At the ωB97M-V/SMD//B3LYP-D4 level, the wet-etch step in which aqueous HF₂⁻ cleaves the SiC or SiCO model cluster Si(OH)₃-C(SiH₃)₃ at the Si-C bond (3 further explicit waters, etchant at 1 mol/L, associative path) (remark: this method missed its lab check; in ωB97M-V/SMD it lies below a neighboring minimum, so is no barrier from that side) shows a ΔG‡ of TS3 (step with 3 H transfers) with respect to the separated reactants at 25 °C of 57.4 kJ/mol.